* LiNiCuZnSb2 (space group R3m): r2SCAN+rVV10 volume per atom 17.3 Å³ per atom
* W2NbS5Cl (space group R3m): HSE06+D3 calculated band gap E_g 0.94 eV
* KH2S3 (space group P1): r2SCAN+rVV10 net magnetic moment μ 0.00 Bohr magnetons per atom
* AlLa3 (space group I4/mmm): PBEsol ΔE_f -0.19 eV atom⁻¹
* W10S19 (space group Pmc2_1): r2SCAN+rVV10 ρ 7.67 g/cm^3, energy above the lowest-energy combination of other phases 36 meV atom⁻¹, cohesive energy per atom 5.78 eV atom⁻¹
* Ti(PO3NH3)(PO4) (space group P3): r2SCAN+D4 volume per atom 10.9 Å³ per atom
* (0001) Zr2Sc5Pb2N6 surface (space group P6_3/mmc): r2SCAN+rVV10 E_surf 0.44 J m-2
* Ba6Sr4V6O25 (space group P1), (010) surface: r²SCAN E_surf 0.64 J m-2
* In4TiO4 (space group I-4), (121) surface: r2SCAN+rVV10 E_surf 0.35 J m-2
* (001) Zn2CuNi12V surface (space group P4/mmm): r²SCAN E_surf 2.20 J m-2
* BeMg12S13 (space group R3): r2SCANh ΔE_f -1.62 eV atom⁻¹
* ZrMn2Fe4Sn6 (space group Cmmm): r²SCAN largest site-resolved magnetic moment 3.43 μB, magnetic polarization J 0.00 T, magnitude of the spin polarization at the Fermi level 0.00 %, energetic preference for ferromagnetism over the lowest-lying alternative ordering -7 meV per magnetic atom
* ZrCo2Ge (space group P6_3/mmc): r²SCAN ΔE_f -0.39 eV atom⁻¹
* zinc metaarsenite (space group P4_2/mbc): r²SCAN ρ 4.64 g/cm^3, energy above the lowest-energy combination of other phases 20 meV atom⁻¹, cohesive energy per atom 4.04 eV atom⁻¹ [experiment: ZnAs2O4 (leiteite, P21/c): density 4.62 g/cm³ (single crystal)]
* AgGa(CO3)2 (space group R-3), (10-14) surface: r2SCAN+rVV10 E_surf 0.65 J m-2
* rhombohedral chromium(III) chloride: r2SCAN+U+rVV10 energy barrier for interlayer sliding 0.96 meV/Å^2